Computed values

We ran r²SCAN on ordered GaP$_{0.5}$As$_{0.5}$ (P3m1) (+1% biaxial strain parallel to (0001)) and found that its strain along the (0001) plane normal is -0.327 %. We ran r²SCAN on A-type Y2O3 (P-3m1) (+0.8% biaxial strain in the (0001) plane) and found that its strain along the (0001) plane normal is -0.882 %. We ran r²SCAN on In4AlAs3Sb2 (R3m) (-0.75% biaxial strain in the (0001) plane) and found that its strain along the (0001) plane normal is 0.429 %. We ran r²SCAN on GaAl$_2$PAs$_2$ (P3m1) (+1.2% biaxial strain parallel to (0001)) and found that its strain along the (0001) plane normal is -0.562 %. We ran r²SCAN on Sc2ZnAl3 (R-3m) (+1.5% biaxial strain in the (0001) plane) and found that its strain along the (0001) plane normal is -0.608 %. When Pb$_3$SnSe$_4$ (R-3m) (-2% biaxial strain parallel to (0001)) is calculated with r²SCAN, the strain along the (0001) plane normal is 2.038 %. When ordered Mg$_{0.5}$Cd$_{0.25}$Hg$_{0.25}$Te (P3m1) (-2% biaxial strain parallel to (0001)) is calculated with HSE, the strain along the (0001) plane normal is 1.567 %. When ordered Sc$_{0.25}$In$_{0.25}$Al$_{0.5}$N (R-3m) (-2.4% biaxial strain parallel to (0001)) is calculated with r²SCAN, the strain along the (0001) plane normal is 0.848 %. We ran r²SCAN+D3(BJ) on TaS$_2$ (R-3m) (-0.8% biaxial strain parallel to (0001)) and found that its strain along the (0001) plane normal is 0.301 %. We ran r²SCAN on B$_2$AsSb (R3m) (+0.8% biaxial strain parallel to (0001)) and found that its strain along the (0001) plane normal is -0.193 %. We ran r²SCAN on BaTiP$_2$S$_8$ (P-3) (+3% biaxial strain parallel to (0001)) and found that its strain along the (0001) plane normal is -1.831 %. When MoRu$_4$Co (R3) (-0.8% biaxial strain parallel to (0001)) is calculated with r²SCAN, the strain along the (0001) plane normal is 0.572 %.